First-principles data

r²SCAN+D3(BJ)-ATM gives rhombohedral Hg4BeSeTe4 (space group R3m) a theoretical band gap of 0.00 eV.
HISS gives trigonal Co2Al2Si (space group P-3m1) (+1% [0001] uniaxial strain) a theoretical band gap of 0.00 eV.